Crystal & Symmetry & Functional & Calculated band gap [eV] \\
\hline
CsMn2SnBr8 & P-3 & HSE06 & 0.6 \\
C6H8FeN10O2S2 & #15 & r2SCAN+rVV10 & 0.0 \\